r2SCAN+rVV10 run on bare tungsten(110), reaction SiH2(NEt2)2 → SiH(NEt2)2* + H* (SiH2(NEt2)2 = bis(diethylamino)silane) at a full inhibitor layer of (dimethylamino)trimethylsilane (bound by SiMe3(NMe2) → SiC5H14N* + ½ H2; 2.0 per nm²), 1.48 nm² cell (remark: not checked against measurements; the inhibitors move aside, over an unknown barrier; the top may be a constrained point on the way into the layer) finished: transition-state energy referenced to the reactants at infinite separation = -0.05 eV, ETS(inhibited) − ETS(uninhibited), each at its best site = 3.90 eV
r2SCAN+rVV10 run on bare Ru(0001), reaction HfCp(NMe2)3 → C11H22HfN3* + H* (by C-H scission; HfCp(NMe2)3 = (cyclopentadienyl)tris(dimethylamido)hafnium) at a full inhibitor layer of acetylacetone (enol) (bound by Hacac → C5H7O2* + ½ H2; 2.5 per nm²), less one molecule per cell,, 1.57 nm² cell (remark: not checked against measurements) finished: transition-state energy referenced to the reactants at infinite separation = -0.55 eV, surface reaction barrier starting from the adsorbed state = 0.66 eV, ETS(inhibited) − ETS(uninhibited), each at its best site = 2.50 eV, final-state energy with products adsorbed, relative to reactants at infinite separation = -1.19 eV
ωB97M-V//r2SCAN+rVV10 run on amorphous SiO2 surface bearing 4.1 OH groups per nm², reaction O-H* + Ru(EtCp)2 → O-Ru(EtCp)* + EtCpH (Ru(EtCp)2 = bis(ethylcyclopentadienyl)ruthenium) at a full inhibitor layer of 2,2,6,6-tetramethyl-3,5-heptanedione (enol) (bound by Hthd + OH* → C11H19O2* + H2O; 1.4 per nm²), less one molecule per cell,, 1.45 nm² cell (remark: not checked against measurements; one patch of a glass that a learned potential made; the slab has a lower form) finished: transition-state energy referenced to the reactants at infinite separation = 0.83 eV, surface reaction barrier starting from the adsorbed state = 1.94 eV, final-state energy with products adsorbed, relative to reactants at infinite separation = -0.11 eV, ΔEr for non-interacting reactants going to non-interacting products = 1.78 eV
optB88-vdW//r2SCAN+rVV10 run on bare copper(111), reaction Ru(tmm)(CO)3 → Ru(CO)3* + tmm* (Ru(tmm)(CO)3 = tricarbonyl(trimethylenemethane)ruthenium) at a full inhibitor layer of butylphosphonic acid (bound by BuPO3H2 → PC4H10O3* + ½ H2; 5.4 per nm²), 1.48 nm² cell (remark: not checked against measurements; a surface atom is drawn up, over an unknown barrier; from a constrained structure, not a true saddle; its electronic state is in doubt) finished: transition-state energy referenced to the reactants at infinite separation = 2.55 eV, surface reaction barrier starting from the adsorbed state = 3.05 eV, ETS(inhibited) − ETS(uninhibited), each at its best site = 2.65 eV
r2SCAN+rVV10 run on non-crystalline SiCN hydrogenated to 39 at.% H (cell formula Si36N22C28H54), reaction Si-CH3 + H2S → Si-SH + CH4 of one molecule with one Si-CH3 bond, at one 1.88 Å bond picked for a low transition state, with the attacked Si bonded to 1 N and 3 C, and the leaving C to 3 H and 1 Si at angles of 106°, 112° and 116° to the bond (remark: barely checked against measurements; the glass is a bond-switching model; probably about 0.2 eV too low, to judge by coupled cluster on molecules) finished: ΔE‡ (relative to the separated gas molecule and glass) = 1.56 eV, barrier to reaction from the molecule's energetically most favourable state beside the bond = 1.97 eV
ωB97M-V//r2SCAN+rVV10 run on amorphous Si3N4 with 4.3×10¹⁴ cm⁻² NH2 and 4.3×10¹⁴ cm⁻² NH, reaction [C5H7O2]* + Ru(dmpd)2 → dmpd* + [C5H7O2]Ru(dmpd) (Ru(dmpd)2 = bis(2,4-dimethylpentadienyl)ruthenium) at a full inhibitor layer of acetylacetone (enol) (bound by Hacac + NH2* → C5H7O2* + NH3; 3.4 per nm²), less one molecule per cell,, 1.16 nm² cell (remark: not checked against measurements; from a constrained structure, not a true saddle; its edge-sharing tetrahedra may be unusually reactive; one patch of a glass that a learned potential made; the slab has a lower form) finished: transition-state energy referenced to the reactants at infinite separation = 6.43 eV, surface reaction barrier starting from the adsorbed state = 7.40 eV
HSE06-D3(BJ)//r2SCAN+rVV10 run on otherwise adsorbate-free GaN(11-20) surface, reaction H2(g) + CH3* → H* + CH4(g) (exchange with a surface group; the molecule's H atom bonds to the surface group's C atom, and the rest of the molecule stays on the surface) at a surface Ga atom, a neighbouring N bears H, 1.14 nm² cell (remark: not checked against measurements) finished: apparent barrier referenced to separated reactants = 1.11 eV, reverse reaction barrier relative to the adsorbed product state = 1.18 eV
r2SCAN+rVV10 run on amorphous Al2O3 surface bearing 7.2 OH groups per nm², reaction InMe3 → InC2H6* + CH3* (InMe3 = trimethylindium), 1.11 nm² cell (remark: this method missed its lab check on barriers; one patch of a glass that a learned potential made; the slab has a lower form) finished: transition-state energy referenced to the reactants at infinite separation = -0.96 eV
r2SCAN+rVV10 run on bare cobalt(0001), reaction Hf(NMe2)4 → Hf(NMe2)3* + NMe2* (Hf(NMe2)4 = tetrakis(dimethylamido)hafnium) at a full inhibitor layer of (dimethylamino)trimethylsilane (bound by SiMe3(NMe2) → SiC5H14N* + ½ H2; 2.0 per nm²), 1.47 nm² cell (remark: not checked against measurements; a structure isn't fully relaxed; from a constrained structure, not a true saddle; the inhibitors move aside, over an unknown barrier) finished: transition-state energy referenced to the reactants at infinite separation = 1.47 eV, surface reaction barrier starting from the adsorbed state = 2.34 eV
optB88-vdW//r2SCAN+rVV10 run on bare (001) face of TiSi2 in the C54 structure (Strukturbericht notation), reaction HfCp2Cl2 → Hf(C5H5)Cl2* + C5H5* (with further changes of bonds; HfCp2Cl2 = dichlorobis(cyclopentadienyl)hafnium), 1.57 nm² cell (remark: r2SCAN+rVV10 missed its lab check on barriers; a higher saddle may lie on the way; other bonds change too; the saddle may be that of another motion; the slab has a lower form) finished: transition-state energy referenced to the reactants at infinite separation = -2.39 eV, maximum barrier from a local minimum on the reaction path = 0.02 eV
rev-vdW-DF2//r2SCAN+rVV10 run on bare TiN(100), reaction [Cl]* + Ru(EtCp)2 → EtCp* + [Cl]Ru(EtCp) (Ru(EtCp)2 = bis(ethylcyclopentadienyl)ruthenium) at a full inhibitor layer of chlorotrimethylsilane (bound by SiMe3Cl → SiC3H9* + Cl*; 2.2 per nm²), 1.78 nm² cell (remark: not checked against measurements; from a constrained structure, not a true saddle; the reference layer relaxed to a lower form) finished: transition-state energy referenced to the reactants at infinite separation = 2.81 eV, surface reaction barrier starting from the adsorbed state = 3.51 eV
rev-vdW-DF2//r2SCAN+rVV10 run on amorphous TiO2 surface bearing 4.1 OH groups per nm², reaction O-[C5H13O2Si]* + MoO2Cl2 → O-MoOCl2(O[C5H13O2Si])* at a full inhibitor layer of trimethoxy(propyl)silane (bound by Si(nPr)(OMe)3 + H* → SiC5H13O2* + CH4O; 2.0 per nm²), less one molecule per cell,, 1.46 nm² cell (remark: not checked against measurements; from a constrained structure, not a true saddle; one patch of a glass that a learned potential made) finished: transition-state energy referenced to the reactants at infinite separation = 0.03 eV, surface reaction barrier starting from the adsorbed state = 0.99 eV
HSE06-D3(BJ)//r2SCAN+rVV10 run on hydroxylated m-ZrO2(-111), bridging OH coverage 4.5 nm⁻², reaction O-H* + Ru(EtCp)2 → O-Ru(EtCp)* + EtCpH (Ru(EtCp)2 = bis(ethylcyclopentadienyl)ruthenium) at a full inhibitor layer of acetic acid (bound by AcOH + OH* → C2H3O2* + H2O; 4.5 per nm²), less one molecule per cell,, 1.33 nm² cell (remark: not checked against measurements) finished: transition-state energy referenced to the reactants at infinite separation = 2.03 eV, surface reaction barrier starting from the adsorbed state = 3.28 eV, ETS(inhibited) − ETS(uninhibited), each at its best site = 1.25 eV, final-state energy with products adsorbed, relative to reactants at infinite separation = 1.19 eV, ΔEr for non-interacting reactants going to non-interacting products = 1.49 eV
r2SCAN on r2SCAN+rVV10 geometries run on non-crystalline SiCN hydrogenated to 21 at.% H (cell formula Si46N32C26H28), reaction Si-H + NH3 → Si-NH2 + H2 of one molecule with one Si-H bond, at one 1.49 Å bond picked for a low product, with the attacked Si bonded to 1 H, 2 N and 1 C, and the leaving H to 1 Si (remark: barely checked against measurements; the glass is a bond-switching model; this glass's gap and easiest reactions may be those of defects; probably about 0.2 eV too low, to judge by coupled cluster on molecules) finished: ΔE‡ (relative to the separated gas molecule and glass) = 1.21 eV, barrier to reaction from the molecule's energetically most favourable state beside the bond = 1.36 eV
PBE0-D3(BJ) on r2SCAN+rVV10 geometries run on Ta2O5 glass, reaction Ta-O + H2 → Ta-H + H-O of one molecule with one Ta-O bond, at one 1.95 Å bond picked as typical, with the attacked Ta bonded to 6 O, and the leaving O to 2 Ta at an angle of 145° to the bond (remark: barely checked against measurements; a learned potential made the glass; other bonds change too; probably about 0.2 eV too low, to judge by coupled cluster on molecules; the search is unsure in glasses with a metal; reducing the cations instead may be far more favourable; the attacked bond doesn't fully break; a higher saddle may lie on the way; the search may have missed a lower form) finished: ΔE‡ (relative to the separated gas molecule and glass) = 1.35 eV, barrier to reaction from the molecule's energetically most favourable state beside the bond = 0.66 eV
r2SCAN+rVV10 run on bare NiAl(110), reaction Hf(NMe2)4 → Hf(NMe2)3* + NMe2* (Hf(NMe2)4 = tetrakis(dimethylamido)hafnium) at a full inhibitor layer of aniline (bound by aniline → C6H6N* + ½ H2; 4.3 per nm²), 0.92 nm² cell (remark: not checked against measurements; from a constrained structure, not a true saddle; its electronic state is in doubt; the inhibitors move aside, over an unknown barrier) finished: transition-state energy referenced to the reactants at infinite separation = 3.84 eV, surface reaction barrier starting from the adsorbed state = 4.61 eV, ETS(inhibited) − ETS(uninhibited), each at its best site = 5.59 eV
r2SCAN on r2SCAN+rVV10 geometries run on Y2Si2O7 glass, reaction Si-O + H2O → Si-OH + H-O of one molecule with one Si-O bond, lowest found in a search over such bonds (remark: barely checked against measurements; a learned potential made the glass; probably about 0.2 eV too low, to judge by coupled cluster on molecules; the search is unsure in glasses with a metal; the molecule may have easier ways to react; the attacked bond doesn't fully break; includes a lasting rearrangement of the glass; a higher saddle may lie on the way) finished: ΔE‡ (relative to the separated gas molecule and glass) = 0.17 eV
optB88-vdW//r2SCAN+rVV10 run on amorphous WO3 with 4.1 × 10¹⁴ OH/cm² (model of W native oxide), reaction [C4H12NSi]H* + Ru(EtCp)2 → [C4H12NSi]Ru(EtCp)* + EtCpH (Ru(EtCp)2 = bis(ethylcyclopentadienyl)ruthenium) at a full inhibitor layer of bis(dimethylamino)dimethylsilane (bound by SiMe2(NMe2)2 + 2 H* → SiC4H13N* + C2H7N; 2.0 per nm²), less one molecule per cell,, 1.46 nm² cell (remark: not checked against measurements; one patch of a glass that a learned potential made) finished: transition-state energy referenced to the reactants at infinite separation = 2.10 eV, surface reaction barrier starting from the adsorbed state = 3.50 eV, final-state energy with products adsorbed, relative to reactants at infinite separation = 1.13 eV
HSE06-D3(BJ)//r2SCAN+rVV10 run on Si(100)-(2×1) with H-Si-Si-H surface dimers (one H per dimer atom), reaction Si-H* + Hf(NMe2)4 → Si-Hf(NMe2)3* + HNMe2 (Hf(NMe2)4 = tetrakis(dimethylamido)hafnium) at a full inhibitor layer of butylphosphonic acid (bound by BuPO3H2 + H* → PC4H10O3* + H2; 5.1 per nm²), less one molecule per cell,, 1.18 nm² cell (remark: not checked against measurements; a structure isn't fully relaxed; a surface atom is drawn up, over an unknown barrier; from a constrained structure, not a true saddle; its electronic state is in doubt; other bonds change too) finished: transition-state energy referenced to the reactants at infinite separation = 6.86 eV, surface reaction barrier starting from the adsorbed state = 7.56 eV
rev-vdW-DF2//r2SCAN+rVV10 run on bare molybdenum(110), reaction Mo(CO)6 → Mo(CO)6* (between the inhibitors) at a full inhibitor layer of pyridine (bound by pyridine → C5H4N* + ½ H2; 4.6 per nm²), less one molecule per cell,, 1.54 nm² cell (remark: not checked against measurements; the top may be a constrained point on the way into the layer) finished: transition-state energy referenced to the reactants at infinite separation = -0.10 eV
r2SCAN on r2SCAN+rVV10 geometries run on phosphosilicate glass with one P to eight Si (modelled as Si32P4O74), reaction Si-O + HF → Si-F + H-O of one molecule with one Si-O bond, at one 1.6 Å bond picked as typical, with the attacked Si bonded to 4 O, and the leaving O to 2 Si at an angle of 156° to the bond (remark: barely checked against measurements; the glass is a bond-switching model; probably about 0.2 eV too low, to judge by coupled cluster on molecules) finished: ΔE‡ (relative to the separated gas molecule and glass) = 1.34 eV, barrier to reaction from the molecule's energetically most favourable state beside the bond = 1.72 eV
PBE0-D3(BJ) on r2SCAN+rVV10 geometries run on borosilicate glass (Si30B8O72 model, Si:B = 15:4), reaction Si-O + HF → Si-F + H-O of one molecule with one Si-O bond, lowest found in a search over such bonds (remark: barely checked against measurements; the glass is a bond-switching model; probably about 0.2 eV too low, to judge by coupled cluster on molecules) finished: ΔE‡ (relative to the separated gas molecule and glass) = 0.70 eV
rev-vdW-DF2//r2SCAN+rVV10 run on bare Pt(111), reaction MoCl5 → MoCl4* + Cl*, 1.07 nm² cell (remark: r2SCAN+rVV10 missed its lab check on barriers; its electronic state is in doubt) finished: transition-state energy referenced to the reactants at infinite separation = -2.36 eV
rev-vdW-DF2 on r2SCAN+rVV10 geometries run on organosilica glass (SiCOH) with Si:CH3 = 3:2 (model composition Si27C18O45H54), reaction Si-CH3 + H2S → Si-SH + CH4 of one molecule with one Si-CH3 bond, at one 1.84 Å bond picked for a low product, with the attacked Si bonded to 3 O and 1 C, and the leaving C to 3 H and 1 Si at angles of 110°, 111° and 111° to the bond (remark: barely checked against measurements; the glass is a bond-switching model; probably about 0.2 eV too low, to judge by coupled cluster on molecules) finished: ΔE‡ (relative to the separated gas molecule and glass) = 2.53 eV, barrier to reaction from the molecule's energetically most favourable state beside the bond = 2.86 eV